formula & case & theory & remark & result \\
\hline
Pt(CH$_2$)(a) → Pt(a) + CH$_2$(a) on the Si-terminated PtSi(011) slab (bulk axes b < a < c) & - & optB88-vdW//rev-vdW-DF2 & this method puts whole depositions too far uphill & reaction energy (each species adsorbed separately) 0.28 eV \\
*CH$_3$CO → *CH$_3$C + *O over Mo(321) & - & optB88-vdW//rev-vdW-DF2 & not checked against measurements & reaction energy (each species adsorbed separately) -1.47 eV \\
β-Si$_3$N$_4$(0001) surface with OH and NH densities of 6.0 and 6.0 nm⁻², respectively & reaction Ru(PhEt)(Et-chd) → Ru(PhEt)* + Et-chd (Ru(PhEt)(Et-chd) = (1-ethyl-1,4-cyclohexadiene)(ethylbenzene)ruthenium), 1.50 nm² periodic slab model & ωB97M-V//r2SCAN+rVV10 & not checked against measurements; the slab has a lower form & reaction energy (from the separated reactants to the separated products) 2.01 eV \\
amorphous SiO2 with 4.1 OH per nm² & reaction OH* + FC6H4NH2 → C6H5FN* + H2O, 1.45 nm² cell & HSE06-D3(BJ)//r2SCAN+rVV10 & not checked against measurements; one patch of a glass that a learned potential made; the slab has a lower form & reaction energy (from the separated reactants to the adsorbed products) -0.53 eV; reaction energy (from the separated reactants to the separated products) -0.03 eV; desorption energy of the gaseous product 0.49 eV \\